First-principles data

alpha-quartz SiO2 (space group P3221), Tc on Si's site, charge -1, spin 2, about C2 symmetry, nucleus: Si with 4 O at 1.57 to 1.63 Å, 3.29 Å from the atom with the most spin, mean of 2 alike; hybrid DFT (HSE06) (remark: the isotropic part lacks core polarization); A_iso(²⁹Si) -8.79 MHz; A_dip(²⁹Si) (A∥ = A_iso + 2A_dip) -0.74 MHz